Computed values

PET-MAD-S 1.6 (machine-learned potential) gives NbZn in P4/mmm an elastic constant C11 of 216.4 GPa, an elastic constant C12 of 80.21 GPa, an elastic constant C13 of 128.5 GPa, an elastic constant C33 of 203.7 GPa and an elastic constant C44 of 122.1 GPa.
MACE-MPA-0 (machine-learned potential) predicts that Pt<sub>3</sub>Ni<sub>4</sub>Ge<sub>3</sub>Si in P3m1, trigonal has an elastic constant C11 of 196.9 GPa, an elastic constant C12 of 150.2 GPa, an elastic constant C13 of 120.1 GPa, an elastic constant C33 of 116.7 GPa and an elastic constant C44 of -4.20 GPa.
GGA-PBEsol predicts that rubidium silver iodide (Rb<sub>2</sub>AgI<sub>3</sub>) in P-3m1, trigonal has an elastic constant C11 of 17.96 GPa, an elastic constant C12 of 21.06 GPa, an elastic constant C13 of 15.14 GPa, an elastic constant C33 of 29.16 GPa and an elastic constant C44 of 10.62 GPa.
GGA-PBEsol predicts that In2CuSn in Fm-3m (remark: doubtful: the cell is unstable against strain in DFT) has an elastic constant C11 of 44.93 GPa, an elastic constant C12 of 65.74 GPa and an elastic constant C44 of -18.89 GPa.